Computed values

Within PET-MAD-S 1.6 (machine-learned potential), CsKC8N6 (Cm) is found to have a ΔEf of 0.02 eV per atom.

ordered MgS0.25Te0.75 (Cm) was studied in r2SCAN+SOC, where its ΔEf equals -1.17 eV per atom.

Within r2SCAN+rVV10, Mg3Hf2ZrNi6 (Immm) is found to have a ΔEf of -0.31 eV per atom.

Within TPSS, Hf4NiCu (P4/mmm) (remark: doubtful: it includes the strain energy of another functional's geometry) is found to have a ΔEf of -0.23 eV per atom.

MgHg2SeTe2 (P3m1) was studied in HSE06, where its ΔEf equals -0.52 eV per atom.

Zr3TiN4O2 (Amm2) was studied in LDA, where its ΔEf equals -2.41 eV per atom.

Within PBEsol, HfTaZrSi6 (P2) is found to have a ΔEf of -0.61 eV per atom.

CaPdAuAg (I-4m2) was studied in GAM (remark: doubtful: it includes the strain energy of another functional's geometry), where its ΔEf equals -0.31 eV per atom.

Within PET-MAD-S 1.6 (machine-learned potential), CuGaGe (P4/nmm) is found to have a ΔEf of 0.04 eV per atom.

Within TPSS, SrAlSiP3 (P21) (remark: doubtful: it includes the strain energy of another functional's geometry) is found to have a ΔEf of -0.65 eV per atom.

RhCu2Al2 (P3m1) was studied in PBEsol, where its ΔEf equals -0.36 eV per atom.

Within LDA, In5AlN6 (P-4m2) is found to have a ΔEf of -0.42 eV per atom.

Within WC, Ba2SnO4 (Pbam) (remark: doubtful: it includes the strain energy of another functional's geometry) is found to have a ΔEf of -2.30 eV per atom.

BaSrIn4O8 (Pm) was studied in LDA (remark: doubtful: it includes the strain energy of another functional's geometry), where its ΔEf equals -2.24 eV per atom.

Within r2SCAN+rVV10, Sn3TaSe6Te2 (P2/m) is found to have a ΔEf of -0.44 eV per atom.

In4C2SSe (I-4) was studied in PBEsol, where its ΔEf equals 0.17 eV per atom.

Within r²SCAN, SrGaAlTe2S2 (Pnc2) is found to have a ΔEf of -1.20 eV per atom.

Within PBEsol, Hg2Zn3S2Se3 (R3m) is found to have a ΔEf of -0.48 eV per atom.

Cd2SnPbGe2P2As2 (P1) was studied in LDA, where its ΔEf equals 0.03 eV per atom.

ZrNbTiN3 (P6322) was studied in HSE06, where its ΔEf equals -1.29 eV per atom.

Eu3Mg2Cu2P4 (P-3m1) was studied in PBEsol, where its ΔEf equals -0.98 eV per atom.

Within SG4, Cd2SnSiAs4 (I-42m) is found to have a ΔEf of -0.01 eV per atom.

Within OFR2, Pt3In4 (R-3m) (remark: doubtful: it includes the strain energy of another functional's geometry) is found to have a ΔEf of -0.49 eV per atom.

Sr2H2O2ClBr (P3m1) was studied in RPA@r2SCAN, where its ΔEf equals -2.30 eV per atom.

Within PBEsol+D3, Cs3ClI2 (P-3m1) is found to have a ΔEf of -2.12 eV per atom.

NaGaTe2 (I-42d) was studied in AM05, where its ΔEf equals -0.57 eV per atom.

Cd2Pb2SeS3 (C2) was studied in r²SCAN, where its ΔEf equals -0.68 eV per atom.

Rb2HgGeSe4 (I-4) was studied in LDA, where its ΔEf equals -0.69 eV per atom.

CdAl4P4Te (R3m) was studied in LAK (remark: doubtful: it includes the strain energy of another functional's geometry), where its ΔEf equals -0.60 eV per atom.

Within PBEsol, BeZn3S2Te2 (Amm2) is found to have a ΔEf of -0.55 eV per atom.

NaAgSe (F-43m) was studied in PET-OMat-S (machine-learned potential), where its ΔEf equals -0.58 eV per atom.

LaAgSeTe (R-3m) was studied in optB88-vdW (remark: doubtful: it includes the strain energy of another functional's geometry), where its ΔEf equals -1.21 eV per atom.